According to SevenNet-l3i5+D3(BJ) (machine-learned potential), ZnSiN2 (space group R3m) has a cell volume per atom of 10.5 Å³/atom.
At the PET-MAD-S 1.6 (machine-learned potential) level, MgO5Si2 (space group #63) (remark: without LO-TO splitting) shows a maximum zone-center phonon frequency (no LO-TO splitting) of 920 1/cm.